IrRh2CoAl4 [R-3m]
functional: SevenNet-0 (machine-learned potential)
shear modulus (Hill average): 35.37 GPa
Young's modulus (Hill average): 100.1 GPa
elastic constant C11: 267.5 GPa
elastic constant C12: 166.7 GPa
elastic constant C13: 151.8 GPa
elastic constant C33: 277.6 GPa

ordered InSe0.5S0.5 [P-6m2, #187]
functional: rev-vdW-DF2
shear modulus (Hill average): 14.48 GPa
Young's modulus (Hill average): 36.86 GPa
elastic constant C11: 66.28 GPa
elastic constant C12: 21.98 GPa

CoNi4Ru3Si4 [Pm, #6]
functional: MACE-MPA-0 (machine-learned potential)
shear modulus (Hill average): 91.77 GPa
Young's modulus (Hill average): 241.5 GPa
highest zone-centre vibration of the computed cell: 374.9 cm⁻¹
energy of mixing from CoNiSi and RuNiSi in the Pnma structure: 16.16 meV/atom
Poisson's ratio (Hill average): 0.316
longitudinal speed of sound in a polycrystal: 6.386 km/s

SrAu2ZnSn [I-4m2]
functional: PET-OMAD-S (machine-learned potential)
shear modulus (Hill average): 16.29 GPa
Young's modulus (Hill average): 45.32 GPa
elastic constant C11: 84.91 GPa
elastic constant C12: 48.76 GPa
elastic constant C13: 72.22 GPa
elastic constant C33: 100.0 GPa

Cu10Hg4AlGa [Cmmm]
functional: PET-OMAD-S (machine-learned potential)
shear modulus (Hill average): 27.90 GPa
Young's modulus (Hill average): 77.68 GPa
highest zone-centre vibration of the computed cell: 288.7 cm⁻¹
Poisson's ratio (Hill average): 0.392
longitudinal speed of sound in a polycrystal: 3.700 km/s
transverse speed of sound in a polycrystal: 1.558 km/s

GaLaSeTe [Pm, #6]
functional: PET-MAD-S 1.6+D3(BJ) (machine-learned potential)
shear modulus (Hill average): 27.62 GPa
Young's modulus (Hill average): 70.51 GPa
Poisson's ratio (Hill average): 0.277
longitudinal speed of sound in a polycrystal: 3.772 km/s
transverse speed of sound in a polycrystal: 2.096 km/s
elastic Debye temperature: 230.5 K

Al6Ni2Pt3Rh [I4mm, #107]
functional: SevenNet-0 (machine-learned potential)
shear modulus (Hill average): 28.85 GPa
Young's modulus (Hill average): 80.87 GPa
highest zone-centre vibration of the computed cell: 330.3 cm⁻¹
Poisson's ratio (Hill average): 0.402
longitudinal speed of sound in a polycrystal: 4.249 km/s
transverse speed of sound in a polycrystal: 1.722 km/s

AuBr4KRb [Pmmm, #47]
functional: PET-OMAD-S (machine-learned potential)
shear modulus (Hill average): 7.00 GPa
Young's modulus (Hill average): 17.47 GPa
highest zone-centre vibration of the computed cell: 189.5 cm⁻¹
energy of mixing from K2AuBr4 and Rb2AuBr4 in the P4/mmm structure: 0.711 meV/atom
Poisson's ratio (Hill average): 0.248
longitudinal speed of sound in a polycrystal: 2.179 km/s

AsCuFSr [P4/nmm, #129]
functional: PET-MAD-S 1.6 (machine-learned potential)
shear modulus (Hill average): 27.94 GPa
Young's modulus (Hill average): 73.88 GPa
elastic constant C11: 106.3 GPa
elastic constant C12: 48.66 GPa
elastic constant C13: 59.33 GPa
elastic constant C33: 79.20 GPa

Ta5W3 [Im-3m, #229]
functional: EAM (force field)
shear modulus (Hill average): 91.85 GPa
Young's modulus (Hill average): 243.1 GPa
elastic constant C11: 322.1 GPa
elastic constant C12: 182.9 GPa
elastic constant C44: 110.6 GPa
highest zone-centre vibration of the computed cell: 194.4 cm⁻¹

Co3NiPd [Cmcm, #63]
functional: SevenNet-0 (machine-learned potential)
shear modulus (Hill average): 49.05 GPa
Young's modulus (Hill average): 134.9 GPa
Poisson's ratio (Hill average): 0.376
longitudinal speed of sound in a polycrystal: 5.083 km/s
transverse speed of sound in a polycrystal: 2.268 km/s
elastic Debye temperature: 333.6 K

davemaoite (monocalcium silicate) [Pm-3m, #221]
functional: HSE06
shear modulus (Hill average): 169.8 GPa
Young's modulus (Hill average): 413.4 GPa
elastic constant C11: 391.2 GPa
elastic constant C12: 169.7 GPa
elastic constant C44: 226.2 GPa
Poisson's ratio (Hill average): 0.217

ZrFe4SiGe [Cmmm]
functional: MACE-MPA-0 (machine-learned potential)
shear modulus (Hill average): 62.81 GPa
Young's modulus (Hill average): 166.9 GPa
highest zone-centre vibration of the computed cell: 370.4 cm⁻¹
energy of mixing from ZrFe4Si2 and ZrFe4Ge2 in the P42/mnm structure: 1.820 meV/atom
Poisson's ratio (Hill average): 0.328
longitudinal speed of sound in a polycrystal: 5.737 km/s

Hf6InPb [P-6m2, #187]
functional: SevenNet-0 (machine-learned potential)
shear modulus (Hill average): 8.60 GPa
Young's modulus (Hill average): 25.12 GPa
highest zone-centre vibration of the computed cell: 120.0 cm⁻¹
Poisson's ratio (Hill average): 0.461
longitudinal speed of sound in a polycrystal: 3.022 km/s
transverse speed of sound in a polycrystal: 0.813 km/s

Au5La4Y [P4/mmm, #123]
functional: SevenNet-0 (machine-learned potential)
shear modulus (Hill average): 10.96 GPa
Young's modulus (Hill average): 31.22 GPa
elastic constant C11: 81.80 GPa
elastic constant C12: 59.59 GPa
elastic constant C13: 61.38 GPa
elastic constant C33: 87.97 GPa

AlAsGa2Se3 [Cm, #8]
functional: PET-OMAD-S (machine-learned potential)
shear modulus (Hill average): 23.95 GPa
Young's modulus (Hill average): 59.28 GPa
Poisson's ratio (Hill average): 0.237
longitudinal speed of sound in a polycrystal: 3.841 km/s
transverse speed of sound in a polycrystal: 2.254 km/s
elastic Debye temperature: 257.7 K

Cu2HPS4 [P1, #1]
functional: PBEsol
shear modulus (Hill average): 29.52 GPa
Young's modulus (Hill average): 74.41 GPa
Poisson's ratio (Hill average): 0.260
longitudinal speed of sound in a polycrystal: 4.973 km/s
transverse speed of sound in a polycrystal: 2.830 km/s
elastic Debye temperature: 370.3 K

ordered Mg2Si0.25Sn0.75 [Pm-3m, #221]
functional: PET-OMat-S (machine-learned potential)
shear modulus (Hill average): 26.33 GPa
Young's modulus (Hill average): 65.83 GPa
elastic constant C11: 76.91 GPa
elastic constant C12: 27.43 GPa
elastic constant C44: 27.44 GPa
Poisson's ratio (Hill average): 0.250

Zr3RhPd2Al3 [P-62m]
functional: PET-MAD-S 1.6 (machine-learned potential)
remark: doubtful: it relaxed to a cell whose proportions differ from the given one's by over 8%
shear modulus (Hill average): 40.05 GPa
Young's modulus (Hill average): 109.7 GPa
elastic constant C11: 185.6 GPa
elastic constant C12: 94.59 GPa
elastic constant C13: 135.7 GPa
elastic constant C33: 165.7 GPa

Ta5Pd [P-1]
functional: SevenNet-0 (machine-learned potential)
shear modulus (Hill average): 21.66 GPa
Young's modulus (Hill average): 62.72 GPa
Poisson's ratio (Hill average): 0.448
longitudinal speed of sound in a polycrystal: 3.823 km/s
transverse speed of sound in a polycrystal: 1.177 km/s
elastic Debye temperature: 152.6 K

TiFe2Al5 [I4/mmm]
functional: MACE-MPA-0 (machine-learned potential)
remark: doubtful: it relaxed to a cell whose proportions differ from the given one's by over 8%
shear modulus (Hill average): 82.84 GPa
Young's modulus (Hill average): 205.2 GPa
elastic constant C11: 242.3 GPa
elastic constant C12: 57.98 GPa
elastic constant C13: 99.75 GPa
elastic constant C33: 178.6 GPa

IrRu5Ti8 [P1, #1]
functional: PET-OMat-S (machine-learned potential)
shear modulus (Hill average): 85.76 GPa
Young's modulus (Hill average): 223.6 GPa
highest zone-centre vibration of the computed cell: 310.2 cm⁻¹
energy of mixing from Ti4Ir3 and Ti4Ru3 in the R-3 structure: -17.15 meV/atom
Poisson's ratio (Hill average): 0.304
longitudinal speed of sound in a polycrystal: 5.949 km/s

B5CSi4Ti10 [Pm, #6]
functional: PET-MAD-S 1.6 (machine-learned potential)
shear modulus (Hill average): 92.36 GPa
Young's modulus (Hill average): 230.0 GPa
highest zone-centre vibration of the computed cell: 666.0 cm⁻¹
energy of mixing from Ti5C3Si2 and Ti5B3Si2 in the R-3m structure: -6.351 meV/atom
Poisson's ratio (Hill average): 0.245
longitudinal speed of sound in a polycrystal: 8.143 km/s

Br2Cl4Cs2Ir [I4/mmm, #139]
functional: MACE-MPA-0 (machine-learned potential)
shear modulus (Hill average): 4.71 GPa
Young's modulus (Hill average): 11.91 GPa
elastic constant C11: 18.44 GPa
elastic constant C12: 4.98 GPa
elastic constant C13: 5.27 GPa
elastic constant C33: 10.43 GPa